DFT results

When the surface reaction Ru(CO)4* + O* ⟶ Ru(CO)3* + CO2* on the Ru(0001) slab is calculated with r²SCAN+rVV10//rev-vdW-DF2 (remark: this method puts whole depositions too far uphill), the reaction energy at infinite separation of the adsorbed species is 0.99 eV.
When the reaction Mo((CH3)3CN)2* + O* → Mo(CH3C(CH2)(CH3)N)((CH3)3CN)* + OH* on Mo(110) is calculated with optB88-vdW//rev-vdW-DF2 (remark: this method puts whole depositions too far uphill; a ligand is bound by another atom than usual), the reaction energy at infinite separation of the adsorbed species is 0.50 eV.